Calculated properties

In$_3$Ga$_4$AlN$_8$ [R3m, rhombohedral] by r²SCANh -> computed width of the largest electronic gap close to E$_F$ 1.234 eV, computed electronic gap between occupied and empty levels 1.234 eV
NdH2O2Cl [P2_1/m], (010) surface, 3.8 Å film by HSE06 -> net magnetic moment μ 0.50 μB/atom
OsTlO$_3$ [R$\bar{3}$, rhombohedral], Tl$_{Os}^{×}$, 40-atom supercell by GGA-PBEsol (remark: doubtful: the moment doesn't fit the electron count, so bands are partly filled on this k-mesh) -> total spin magnetic moment of the cell 0.827 μ_B, maximum atom-resolved spin moment 0.273 μ_B
Ti$_4$TaN$_4$ (1 0 0) surface [I4/m, tetragonal], t$_{film}$ = 6.6 Å by GAM (remark: doubtful: it includes the strain energy of another functional's geometry) -> E$_{surf}$ 2.09 J m-2